Calculated properties

1. zinc-blende GaP (F-43m), Mg on Ga's site next to Si on Ga's site: HSE (remark: shallow levels aren't counted) sole stable charge state q 0 e
2. zinc-blende GaAs, Te(As) defect: HSE (remark: shallow levels aren't counted) sole stable charge state q 1 e
3. zinc-blende InP (F-43m, No. 216), S(P)–S(P) complex: HSE (remark: shallow levels aren't counted) sole stable charge state q 2 e
4. diamond cubic Si (Fd-3m, No. 227), C(Si)–Niᵢ complex: HSE (remark: shallow levels aren't counted) sole stable charge state q 0 e
5. anatase TiO2 (I41/amd), F on O's site next to F on O's site: HSE (remark: shallow levels aren't counted) sole stable charge state q 2 e
6. wurtzite GaN (P63mc), In on Ga's site next to Si on Ga's site: HSE (remark: shallow levels aren't counted) sole stable charge state q 1 e
7. wurtzite ZnO, Na(Zn)–Hᵢ complex: HSE (remark: shallow levels aren't counted) sole stable charge state q 0 e
8. α-SnO, In(Sn)–Y(Sn) complex: HSE (remark: shallow levels aren't counted) sole stable charge state q 0 e